Q: What does r2SCAN meta-GGA give for the (001) surface of ZrIn2 in I41/amd?
A: The surface energy is 1.1 J/m2.

Task: estimate the HSE06 hybrid DFT result for Ca2Pd3O5 in Cccm, no. 66.
Answer: calculated band gap 1.0 eV

Q: What does r2SCAN+U+rVV10 give for Ni8O7(O2) in R-3m, no. 166?
A: The bulk modulus is 213 GPa.

Q: What does evGW0 from r2SCAN give for InAlO3 in R-3, no. 148?
A: The least direct gap by evGW0 is 5.53 eV.

Task: estimate the r2SCAN+U+rVV10 result for Co5O8 in P-3m1, no. 164.
Answer: energy of formation -1.0 eV/atom

Task: estimate the DD-RSH-CAM with spin-orbit coupling result for NaHgAs7O18 in R3m.
Answer: calculated band gap 5.3 eV

Task: estimate the r2SCAN meta-GGA result for Mg3Ta4O12F2 in P21/c.
Answer: net moment 0.0 μB/atom

Task: estimate the r2SCAN meta-GGA result for Sc4CoRu3 in I4/mmm, no. 139.
Answer: volume 16 Å³/atom

Q: What does r2SCAN meta-GGA give for NiRe2O6 in P42/mnm?
A: The energy of formation is -1.6 eV/atom.

Task: estimate the r2SCAN meta-GGA result for Zr6GeN2Te in Pmmn.
Answer: bulk modulus 154 GPa

Q: What does r2SCAN meta-GGA give for Be2GeSiN4 in Pmn21, no. 31?
A: The density is 4.16 g/cm³, the energy above competing phases is 1 meV/atom and the cohesive energy is 5.49 eV/atom.

Task: estimate the r2SCAN+rVV10 result for the (10-16) surface of La4Ir9B2 in P-3m1, no. 164.
Answer: surface energy 2.1 J/m2

Task: estimate the r2SCAN meta-GGA result for ErRh3Si2 in P63/mmc, no. 194.
Answer: density 9.48 g/cm³ and states at Fermi level 0.204 per eV per atom

Q: What does r2SCAN+rVV10 give for Rb7LiHf22Te48 in P1?
A: The density is 6.67 g/cm³, the energy above competing phases is 24 meV/atom and the cohesive energy is 4.54 eV/atom.

Q: What does r2SCAN meta-GGA give for Sc2Rh3Al9 in C2/c, no. 15?
A: The root-mean-square Fermi velocity is 4.36 10⁵ m/s, the plasma frequency along a is 3.53 eV, the plasma frequency along b is 3.72 eV and the plasma frequency along c is 2.57 eV.

Task: estimate the r2SCAN+rVV10 result for Ga2MoO6 in Pbcn, no. 60.
Answer: calculated least direct gap 2.17 eV